First-principles data

With RPBE//r2SCAN+rVV10, we obtain for the reaction O-H* + O-Zr(NMe2)3* → (O)2Zr(NMe2)2* + HNMe2 (later ligand exchange; following O-H* + Zr(NMe2)4 → O-Zr(NMe2)3* + HNMe2; the grafted Zr is bonded to two O of the surface) on hydroxylated ($\bar{1}$11) surface of monoclinic ZrO$_{2}$, bearing 4.5 bridging OH groups per square nanometre (1.33 nm² cell) (remark: r2SCAN+rVV10 missed its lab check on barriers) a barrier height of 0.85 eV and an E$_{a}$,rev (from adsorbed products) of 0.68 eV.
With DFT (r2SCAN), we obtain for an O atom (bonded to 2 Ga and 1 Zn; 3.65 Å from the defect) at interstitial H (charge +1; as a hydroxyl; nearest metals Zn at 2.3 Å, Ga at 2.5 Å, Zn at 2.6 Å, Ga at 2.7 Å and Zn at 3.4 Å) in amorphous InGaZnO4 (remark: such values missed their lab check; a learned potential made the glass) a C_Q (e²qQ/h) of ¹⁷O of 4.86 MHz and an EFG asymmetry parameter η of 0.07.
With ωB97M-V//ωB97X-D3(BJ), we obtain for the gas-phase dissociation AlMe(nBu) → AlMe + nBu (remark: not checked against measurements) a bond cleavage energy at 0 K of 1.56 eV.
Calculations on the initially bare amorphous HfO$_{2}$ surface at an adsorbed HCl coverage of 2.5 nm⁻² (1.20 nm² cell) with r2SCAN+rVV10 (remark: a rebuilt layer, which a real surface needn't reach; from a provisional projection; one patch of a glass that a learned potential made) yield a mean Cl-Hf ICOHP for added Cl bonded to 2 Hf of -2.91 eV and a mean chlorine–hafnium bond order (ICOBI) for added chlorine bound to 2 Hf of 0.44.
Calculations on a Ga atom (bonded to 4 O; 3.91 Å from the defect) at an O vacancy holding one H (charge -1; as H on metal; the missing O was bonded to 3 Ga; nearest metals Ga at 1.5 Å, Ga at 1.7 Å, Ga at 2.1 Å, Ga at 3.2 Å and Ga at 3.4 Å) in non-crystalline Ga-Zn oxide of metal composition Ga:Zn = 5:1 with LAK on r2SCAN geometries (remark: such values missed their lab check; a learned potential made the glass; metals trap two of the electrons, and in HSE06 such forms are almost never as stable as charge +1) yield a ⁷¹Ga quadrupolar coupling constant C_Q of -6.8 MHz.
With harmonic transition-state theory on RPBE//rev-vdW-DF2, we obtain for the reaction CO2* → CO* + O* on Ir(111) precovered with 9.7 O per nm² (1.03 nm² cell) (remark: the layer rearranges into a higher form than its reference, and a lower one may exist; the search may have missed a lower arrangement of the layer) a log10 of the reverse reaction rate per site in s⁻¹ at unit coverages and 300 °C of 6.0 and a log10 of the reactive sticking probability at 300 °C, assuming no blocking by the layer of -25.7.
With harmonic transition-state theory on optB88-vdW//rev-vdW-DF2, we obtain for the elementary step NH$_{3}$* + O* → NH$_{2}$* + OH* on Mo(321) (remark: the same calculation in rev-vdW-DF2 missed its lab check on barriers; a lower minimum lies just before the saddle) a 200 °C forward rate constant per site at unit coverages, log10(k/s⁻¹) of 6.3, a 300 °C forward rate constant per site at unit coverages, log10(k/s⁻¹) of 7.3 and a 400 °C forward rate constant per site at unit coverages, log10(k/s⁻¹) of 8.0.
With transition-state theory on optB88-vdW//r2SCAN+rVV10, we obtain for 1-hexyne adsorbed on amorphous Al$_{2}$O$_{3}$ surface with an OH density of 7.2 nm⁻² (1.11 nm² cell) (remark: not checked against measurements; includes a surface proton's move; one patch of a glass that a learned potential made; the slab has a lower form) an Arrhenius activation energy for molecular desorption (250 °C) of 0.86 eV, a log10 of the rate constant for non-dissociative desorption in s⁻¹ at 150 °C of 6.9, a log10 of the rate constant for non-dissociative desorption in s⁻¹ at 250 °C of 8.8, a log10 of the rate constant for non-dissociative desorption in s⁻¹ at 350 °C of 10.2 and a log10 of the rate constant for non-dissociative desorption in s⁻¹ at 450 °C of 11.1.
With DFT (LDA), we obtain for w-Zn$_{0.67}$Mg$_{0.33}$O with 8.33% Y and 4.17% compensating vacancies on the cation sublattice (stress-free, one quasi-random Zn26Mg16Y4O48 cell) (remark: not checked against measurements) a clamped static relative permittivity perpendicular to the c axis of 8.69 and a static dielectric constant parallel to c at constant strain, ε$_{∥}$^S of 10.62.
Calculations on F_O in amorphous In-Ga-Zn-O (In:Ga:Zn = 1:1:4) (at an O site originally bonded to Ga at 1.84 Å, Zn at 1.99 Å, In at 2.18 Å, Zn at 2.25 Å, Fermi level at the conduction band minimum, against ½F2 and ½O2) with HISS (remark: a learned potential made the glass; not checked against measurements; one site in one model) yield an E^f (q = +1) of -0.19 eV.
Calculations on P migration by the vacancy mechanism in 4H-SiC [P63mc] (path: the lowest for long-range travel within one plane, on Si's site, paired with a vacancy of Si, charge -2) with DFT (r2SCAN) (remark: a rival form or path lies close; the supercell may bias an open shell's anisotropy; not checked against measurements) yield an energy barrier to migration with the cell volume changed hydrostatically by -1.5% of 3.400 eV, an energy barrier to migration with the cell volume changed hydrostatically by +1.5% of 3.423 eV, a migration barrier E$_{m}$ (ε$_{biaxial}$ = -2%, (001) plane) of 3.303 eV, a migration barrier E$_{m}$ (ε$_{biaxial}$ = +2%, (001) plane) of 3.452 eV, a lowest migration barrier over all orientations with uniaxial stress along [100] giving -1% strain of 3.303 eV and a lowest migration barrier over all orientations with uniaxial stress along [100] giving +1% strain of 3.407 eV.
Calculations on a single substitutional Hf impurity in the surface plane of Ru(0001) with rev-vdW-DF2 (remark: this method missed its lab check on pure metals) yield a substitutional energy of Hf at the Ru site (μ_Hf and μ_Ru from the pure solids) of -1.63 eV and an energy change on moving the impurity to this site from an equivalent site 4.2 Å below the surface of -1.08 eV.
Calculations on an isolated pair of neutral Tc and Hf atoms (lowest electronic state found, classical scattering by the repulsive part of the potential, Tc striking Hf at rest, by laboratory energy) with scalar-relativistic r2SCAN (remark: not checked against measurements) yield a nuclear stopping cross-section ε$_{n}$ at an incident energy of 155 eV of 324 eV Å², a nuclear stopping cross-section ε$_{n}$ at an incident energy of 465 eV of 666 eV Å², a nuclear stopping cross-section ε$_{n}$ at an incident energy of 1549 eV of 1330 eV Å² and a nuclear stopping cross-section ε$_{n}$ at an incident energy of 4646 eV of 2250 eV Å².
Calculations on one H2 molecule in amorphous TiSi$_{2}$O$_{6}$ network (at one cell's bottleneck, in a ring of 3 Ti, 4 Si and 7 O atoms, centred 2.22 Å from the nearest atom of the undisturbed glass, closest contact H to O 2.05 Å) with r2SCAN+rVV10 (remark: not checked against measurements; a learned potential made the glass) yield an activation energy for permeation, from the gas phase to the top of the easiest path through the glass of 0.34 eV, an E$_{a}$ for diffusion (highest transition state on the easiest route through the glass vs. the most stable site) of 0.53 eV and a ZPE correction to the activation energy of permeation of 0.14 eV.
With r2SCAN+rVV10 on r2SCAN geometries, we obtain for amorphous AlN with one added Li atom (Fermi level at mid-gap) (remark: not checked against measurements; a learned potential made the glass) an equilibrium charge state of 1 e.
With rev-vdW-DF2//r2SCAN+rVV10, we obtain for tricarbonyl(trimethylenemethane)ruthenium adsorbed on a full inhibitor layer of CF3COOH (bound by CF3COOH + NH2* → C2O2F3* + NH3; 3.4 per nm²), less one molecule per cell, on amorphous Si$_{3}$N$_{4}$ with 4.3 NH$_{2}$ and 4.3 NH per 100 Å² of surface (1.16 nm² cell) (remark: not checked against measurements; one patch of a glass that a learned potential made; the slab has a lower form) a molecular adsorption energy (negative if bound) of -0.60 eV.